Computed values

compound & system & functional & remark & result \\
\hline
surface reaction CH$_{2}$(ads) + O(ads) → CH(ads) + OH(ads) on Ru(0001) & - & harmonic transition-state theory on r2SCAN+rVV10//rev-vdW-DF2 & the same calculation in rev-vdW-DF2 missed its lab check on barriers & log10 of the forward rate constant in s⁻¹ (200 °C, per site at unit coverages) -0.8; log10 of the forward rate constant in s⁻¹ (300 °C, per site at unit coverages) 1.7; log10 of the forward rate constant in s⁻¹ (400 °C, per site at unit coverages) 3.5; log10 of the backward rate constant in s⁻¹ (300 °C, per site at unit coverages) 3.0 \\
the reaction Al(acac)(CH3)* → Al(acac)* + CH3* on Mo(321) & acac: acetylacetonate & harmonic transition-state theory on RPBE//rev-vdW-DF2 & - & log10 of the forward rate constant in s⁻¹ (200 °C) 10.2; log10 of the forward rate constant in s⁻¹ (300 °C) 10.6; log10 of the forward rate constant in s⁻¹ (400 °C) 10.9; log10 of the backward rate constant in s⁻¹ (300 °C, per site at unit coverages) 4.2 \\